hexagonal La<sub>2</sub>Pd<sub>3</sub>Sb (P6<sub>3</sub>/mmc) was studied in r²SCAN, where its 5d orbital population per La atom (occupied states) equals 1.9, its mean energy of the filled lanthanum 5d states measured from the Fermi level equals -2.56 eV, its 4f orbital population per La atom (occupied states) equals 0.2, its mean energy of the filled lanthanum 4f states measured from the Fermi level equals -1.97 eV, its 4d orbital population per Pd atom (occupied states) equals 9.3 and its mean energy of the filled palladium 4d states measured from the Fermi level equals -2.93 eV.

tetragonal Ti<sub>4</sub>FeRu<sub>5</sub> (P4/mmm) was studied in r²SCAN, where its 3d orbital population per Ti atom (occupied states) equals 2.8, its mean energy of the filled titanium 3d states measured from the Fermi level equals -2.53 eV, its 3d orbital population per Fe atom (occupied states) equals 6.4, its mean energy of the filled iron 3d states measured from the Fermi level equals -3.70 eV, its 4d orbital population per Ru atom (occupied states) equals 7.4 and its mean energy of the filled ruthenium 4d states measured from the Fermi level equals -2.73 eV.

Within r2SCAN+rVV10, AsPSe4 (C2/c) is found to have a 4s orbital population per As atom (occupied states) of 1.9, a normalized first moment of the occupied As 4s projected density of states about the VBM of -10.46 eV, a 4p orbital population per As atom (occupied states) of 2.7, a 3p orbital population per P atom (occupied states) of 3.0, a 4p orbital population per Se atom (occupied states) of 4.3 and a normalized first moment of the occupied Se 4p projected density of states about the VBM of -2.75 eV.

Within r²SCAN, TiTaV4 (F-43m) is found to have a 3d orbital population per Ti atom (occupied states) of 2.8, a mean energy of the filled titanium 3d states measured from the Fermi level of -0.91 eV, a 5d orbital population per Ta atom (occupied states) of 4.1, a mean energy of the filled tantalum 5d states measured from the Fermi level of -1.29 eV, a 3d orbital population per V atom (occupied states) of 4.0 and a mean energy of the filled vanadium 3d states measured from the Fermi level of -1.13 eV.

Within r²SCAN, tetragonal ordered Sc<sub>3</sub>Ga<sub>0.5</sub>Al<sub>0.5</sub> (P4/mmm) is found to have a 3p orbital population per Al atom (occupied states) of 2.8 and a mean energy of the filled aluminum 3p states measured from the Fermi level of -1.85 eV.

Within r2SCAN+rVV10, triclinic C<sub>24</sub>H<sub>46</sub>Cl<sub>2</sub>P<sub>2</sub>Pt (P-1) is found to have a 5d orbital population per Pt atom (occupied states) of 8.8, a normalized first moment of the occupied Pt 5d projected density of states about the VBM of -1.81 eV, a 2p orbital population per C atom (occupied states) of 3.3, a 3p orbital population per P atom (occupied states) of 2.9, a 1s orbital population per H atom (occupied states) of 0.7 and a normalized first moment of the occupied H 1s projected density of states about the VBM of -4.87 eV.

Within r²SCAN, Nb2Co3Ge (P63/mmc) is found to have a 4d orbital population per Nb atom (occupied states) of 4.4, a mean energy of the filled niobium 4d states measured from the Fermi level of -2.30 eV, a 3d orbital population per Co atom (occupied states) of 7.7, a mean energy of the filled cobalt 3d states measured from the Fermi level of -2.97 eV, a 4s orbital population per Ge atom (occupied states) of 1.3 and a mean energy of the filled germanium 4s states measured from the Fermi level of -10.02 eV.

triclinic C<sub>12</sub>H<sub>12</sub>F<sub>4</sub>O<sub>8</sub>Zn (P-1) was studied in r2SCAN+rVV10, where its 3d orbital population per Zn atom (occupied states) equals 10, its normalized first moment of the occupied Zn 3d projected density of states about the VBM equals -4.09 eV, its 1s orbital population per H atom (occupied states) equals 0.6, its normalized first moment of the occupied H 1s projected density of states about the VBM equals -5.36 eV, its 2p orbital population per C atom (occupied states) equals 2.4 and its normalized first moment of the occupied C 2p projected density of states about the VBM equals -5.31 eV.